Simulation summary

Calculations on N on C's site next to interstitial H in 3C-SiC (F-43m) (3C polytype, charge 0, C2v symmetry, local vibrational mode: the highest of 4) with PBEsol at r2SCAN's lattice yield a harmonic frequency of 1587 cm⁻¹. Calculations on the reaction CH3C(O)CHCCH* → CH2C(O)CHCCH* + H* on Sc/Si-terminated ScSi(010) (axes c < a < b) with harmonic transition-state theory on rev-vdW-DF2 (remark: this method missed its lab check on barriers) yield a log10 of the forward rate constant in s⁻¹ at 200 °C of 3.5, a log10 of the forward rate constant in s⁻¹ at 300 °C of 5.0, a log10 of the forward rate constant in s⁻¹ at 400 °C of 6.1 and a log10(k_rev/s⁻¹) at 300 °C, per site at unit coverages of 5.4. With RPBE//rev-vdW-DF2, we obtain for WOCl₄(ads) → WCl₄(ads) + O(ads) on Si-terminated tetragonal WSi₂(112), CH₃-precovered at 4.8 nm⁻² (1.24 nm² cell) (remark: the clean surface was searched harder than the layer; it binds differently on the clean surface) a change in transition-state energy from the clean surface, with both energies relative to the gas of 1.90 eV. Calculations on an O atom (neighbours Ga at 1.82 Å (which has 3 O), Zn at 1.90 Å (4 O), Ga at 1.96 Å (5 O); 3.02 Å from the defect) at an O vacancy holding one H (charge 0; as H on metal; the missing O was bonded to 1 Ga and 3 Zn; nearest metals Zn at 1.8 Å, Zn at 1.9 Å, Ga at 1.9 Å, Ga at 2.9 Å and Zn at 3.0 Å) in amorphous gallium-zinc oxide (1:1 Ga:Zn) with LAK on r2SCAN geometries (remark: not checked against measurements; a learned potential made the glass; it may ionize in a larger cell; this form is never the stable one in HSE06) yield a ¹⁷O Fermi contact term of -66.7 MHz, a principal value of A(¹⁷O) with the smallest magnitude of -57.5 MHz, a principal value of A(¹⁷O) with the second-largest magnitude of -57.7 MHz and a largest-magnitude principal component of the oxygen-17 hyperfine interaction of -84.8 MHz. With binary-encounter-Bethe (BEB) theory on G0W0 levels//ωB97X-D3(BJ), we obtain for gaseous AlCl2(OPh) (name: dichloro(phenoxo)aluminium) (remark: this method missed its lab check) a maximum of the total ionization cross section σ_ion(E) for electron collisions of 24.2 Å². With r²SCAN, we obtain for substitutional La on the Hf site next to substitutional Al on the Hf site (La_Hf–Al_Hf) in orthorhombic HfO₂ (Pca2₁) (in its lowest form at each charge) (remark: not checked against measurements) a lowest principal elastic dipole moment at charge -2 and E_F = E_v (positive sign: defect expands the lattice) of 4.3 eV, a second-largest principal value of the elastic dipole tensor P_ij at q = -2 with the Fermi level at the valence band edge (positive sign for expansion) of 14.8 eV and a P_1 in the -2 charge state for E_F = E_v (elastic dipole principal values ordered P_1 ≥ P_2 ≥ P_3, positive for dilatation of the crystal) of 23.8 eV. Calculations on the band of the symmetric W-O stretch of O bonded to Mo and three W (one mode per cell) at the reacting site after the step MoO2Cl* → MoO2* + Cl* (earlier: MoO2Cl2 dissociates at its bond to Cl) on bare W(110) (1.1 nm² cell) with rev-vdW-DF2 (remark: such values missed their lab check in r2SCAN+rVV10; other bonds also changed, which the equation doesn't show; the product may have lower forms) yield a harmonic vibrational frequency of 461 cm⁻¹. With r²SCAN, we obtain for an O atom (bonded to 3 In and 1 Zn at 1.90 to 2.28 Å) in amorphous phase of In-Ga-Zn-O with 2:1:3 cation stoichiometry (defect-free, quenched sample 3) (remark: such values missed their lab check; a learned potential made the glass) an electric quadrupole coupling constant C_Q of the O-17 nucleus of 1.54 MHz and a quadrupolar asymmetry of 0.26. With r²SCAN, we obtain for substitutional Zr on the La site next to substitutional Al on the La site (Zr_La–Al_La) in hexagonal La₂O₃ (charge +1, C1 but nearly Cs symmetry, local vibrational mode: the 4th highest of 4 found about its light atoms, mainly a stretch of O-Al) a KE(O)/KE(mode) for O at 1.81 Å from defect Al (higher ratio of 2 such atoms) of 0.36, a proportion of the vibrational mode's kinetic energy carried by an O neighbour 1.81 Å away from the Al of the defect (lesser share of 2 such neighbours) of 0.18, a kinetic energy distribution (KED) fraction for the Al atom in the defect of 0.15, a squared amplitude of the normalised mass-weighted eigenvector on one O atom at a distance of 1.77 Å from the defect Al of 0.07 and a squared amplitude of the normalised mass-weighted eigenvector on one O atom at a distance of 1.80 Å from the defect Al of 0.02. Calculations on SiH₃Cl* → SiH₃* + Cl* on NiSi₂(111), Si-terminated, 1.7 PF₃ nm⁻² precoverage (1.15 nm² cell) with r2SCAN+rVV10//rev-vdW-DF2 (remark: the same calculation in rev-vdW-DF2 missed its lab check on clean surfaces' barriers; only an estimate, as no saddle converged) yield an E_a from the adsorbed reactant of 0.44 eV and a change in transition-state energy from the clean surface, with both energies relative to the gas of -0.17 eV. With B3LYP-D4/C-PCM, we obtain for the third transition state in the aqueous cleavage of the Si-Si bond of Si(OH)3-Si(SiH3)2GeH3 (a cluster model of SiGe) by OH⁻ (3 further explicit waters, etchant at 1 mol/L, associative path; at this point: H transfer) a Si–Si_LG distance (LG: leaving group) of 3.941 Å and an unsigned wavenumber of the imaginary mode of 1391 cm⁻¹. Calculations on an In atom (bonded to 7 O; 3.79 Å from the defect) at an O vacancy holding two H (charge 0; as two H on metals; the missing O was bonded to 2 In and 2 Ga; nearest metals In at 1.9 Å, Ga at 2.1 Å, In at 2.1 Å, Ga at 2.9 Å and Ga at 3.4 Å) in amorphous In-Ga oxide (In:Ga = 2:1) with r²SCAN (remark: not checked against measurements; a learned potential made the glass; includes a lasting rearrangement of the glass; with the core hole its sign may differ) yield an In 1s binding energy shift in the initial-state approximation, relative to the In mean in the pristine film of -0.07 eV and an initial-state ΔBE(In 1s) vs. the same atom without the defect of 0.09 eV. Calculations on WS₂ (2H polytype, P63/mmc) containing 7.7×10²⁰ Cl atoms per cm³ on 2.08% of its S lattice sites (bulk layered crystal, periodic array of neutral dopants, at the undoped r2SCAN+rVV10 lattice, site symmetry 3m, no spin-orbit coupling) with r2SCAN on r2SCAN+rVV10 geometries (remark: not checked against measurements; another form is close in energy, and other methods may prefer it) yield an undoped-host energy of the conduction valley 0.25 of the way from K toward H, measured from the CBM of 0.168 eV and a change on doping in the energy of the conduction valley at 0.25 of the way from K to H relative to the band edge of 0.093 eV. Calculations on a Zn atom (in CH3O3Zn; bonded to 2 O, and to 2 O of the surface) of the adsorbed product of the step O-ZnMe* + O3 → O-Zn(OOOMe)* (earlier: ZnMe2 binds at O-H and loses Me as CH4) on silanol-terminated SiO₂ (α-cristobalite, (101) face) with 4.9 single ≡Si–OH sites per nm² (coverage 0.61 per nm²) with r2SCAN ΔSCF on r2SCAN+rVV10 geometries (remark: not checked against measurements; the product may have lower forms) yield a core-level Zn 2p3/2 binding-energy shift (relative to Zn bonded to 2 C in gaseous ZnMe2) of -0.45 eV, an initial-state part of the Zn 2p3/2 shift (relative to Zn bonded to 2 C in gaseous ZnMe2) of -0.22 eV and a final-state (screening) part of the Zn 2p3/2 shift (relative to Zn bonded to 2 C in gaseous ZnMe2) of -0.23 eV. Calculations on the gas-phase dissociative electron attachment e⁻ + AsMe2(OtBu) → AsMe(OtBu)⁻ + CH3 with r2SCAN-D4//ωB97X-D3(BJ) (remark: not checked against measurements) yield a reaction threshold energy from thermochemistry at 0 K of 1.79 eV. Calculations on an O vacancy with added Cl near the interface of nitrided SiO2 on the polar faces of 4H-SiC (0.9 Å into the amorphous SiO2 from interface 1, the Si face, (0001), of 4H-SiC against nitrided SiO2) with HSE (remark: one site in one model; not checked against measurements) yield an E_b(Cl) at constant q = +1 (vs. free Cl atom, E_b > 0 means bound) of 4.55 eV, an E_b(Cl) at constant q = 0 (vs. free Cl atom, E_b > 0 means bound) of 1.88 eV, a binding energy of Cl relative to the gas-phase atom (Fermi energy at the valence-band maximum of 4H-SiC, positive if favourable) of 4.09 eV, a chlorine binding energy referenced to the isolated atom (Fermi energy at the center of the 4H-SiC bandgap, positive if favorable) of 3.01 eV and a Cl binding energy E_b (free-atom reference, positive if bound, E_F at the 4H-SiC CBM) of 1.89 eV. With HSE, we obtain for a H interstitial next to Be at a substitutional site (Hᵢ–Be_C) in diamond (C) (in its lowest form at each charge) a Fermi level above E_V at which the stable charge state changes between 0 and -1, for a hydrostatic volume change of -1.5% of 0.759 eV, a Fermi level above E_V at which the stable charge state changes between 0 and -1, for a hydrostatic volume change of +1.5% of 0.792 eV, a charge transition level ε(0/-1) relative to the VBM at -2% biaxial strain in the (001) plane, most favorable defect orientation of 0.609 eV, a charge transition level ε(0/-1) relative to the VBM at +2% biaxial strain in the (001) plane, most favorable defect orientation of 0.596 eV, a defect level E(0/-1) − E_v in the most stable orientation, uniaxially stressed along [110] to -1% strain of 0.737 eV and a defect level E(0/-1) − E_v in the most stable orientation, uniaxially stressed along [110] to +1% strain of 0.745 eV. Calculations on As on Al's site near the interface of Al2O3 on cation-terminated In0.5Ga0.5As(001) (2.1 Å into the amorphous Al2O3 from interface 1, the upper cation-terminated (001) face of In0.5Ga0.5As against Al2O3, at a site bonded to 6 O) with HISS (remark: one site in one model; includes a wider rearrangement of the stack; not converged with the cell's size; the same calculation in HSE06 missed its lab check) yield an energy of the +2/0 transition level relative to the valence-band edge of In₀.₅Ga₀.₅As of 0.02 eV. Calculations on polar orthorhombic (Pca21) Hf₀.₅Zr₀.₅O₂ with Gd on 12.5% of the cation sites and compensating vacancies on 3.12% of the O sites ((111) film at +2% biaxial strain, one quasi-random Hf14Zr14Gd4O62 cell, uniform polarization reversal with oxygen crossing the cation planes, through Pbcm) with r2SCAN+rVV10 (remark: this method missed its lab check; the polar phase is strongly distorted; real films switch at far lower fields) yield an ideal coercive field from the steepest point of the switching energy profile, forward of 21.8 MV/cm and an intrinsic E_c from the steepest slope of the path (backward) of 31.0 MV/cm. With r2SCAN on HSE06 geometries, we obtain for a Li interstitial next to substitutional Ag on the Zn site (Liᵢ–Ag_Zn) in wurtzite ZnO (P6₃mc) (charge +1, spin 1/2, about Cs symmetry, nucleus: O with 3 Zn at 1.96 to 2.03 Å and 1 Ag at 2.04 Å, 2.04 Å from the atom with the most spin) (remark: in a test radical the isotropic part was over 25% off the all-electron value) a ¹⁷O isotropic hyperfine coupling constant of -24.4 MHz and an anisotropic ¹⁷O hyperfine coupling constant b (A∥ = a + 2b) of -24.7 MHz. Calculations on a polar tetragonal (P4mm) PbZr₀.₅Ti₀.₅O₃(001) slab between the (001) faces of two short-circuited rhodium electrodes (16 cation planes thick, ending in (Zr,Ti)O2 below and PbO above, ordered alloy, fcc Rh strained to fit the film, single domain, at the bottom electrode) with r2SCAN+rVV10 (remark: this method missed its lab check; the electrode is strained by up to 6.0%; an interface reacted; includes any change in the interface's bonding) yield a Δφ_Bn on switching P from pointing toward the electrode to pointing away from it of 0.75 eV and a λ_eff of 0.040 Å. Calculations on Moᵢ diffusion in tetragonal Nb₄N₃ (I4/mmm) with RPBE on r2SCAN geometries (remark: not checked against measurements; a lower path may be missing) yield an activation energy for migration in three dimensions of 2.54 eV and a highest saddle-point energy along the Mo diffusion path relative to bulk Mo of 9.39 eV. Calculations on the band of the Si-N stretch of NH2 bonded to Si (2 modes per cell) at the reacting site before the step N-H* + SiMe2(NMe2)2 → N-SiMe2(NMe2)* + HNMe2 on (0001) surface of β-Si₃N₄ bearing 6.0 NH₂ and 6.0 NH per square nanometer (1.5 nm² cell) with GGA-PBEsol (remark: such values missed their lab check in r2SCAN+rVV10) yield an intensity-weighted band centre (harmonic) of 826 cm⁻¹. With HSE06 (relaxed in HSE06), we obtain for interstitial oxygen in amorphous gallium zinc oxide (Ga:Zn = 5:1) (remark: a learned potential made the glass; not checked against measurements; it may sooner change its charge at most sites; a lower hop is often missed) a standard deviation over sites of the lowest single-hop barrier (charge 0, the O-O bond passes to another pair of O) of 0.22 eV.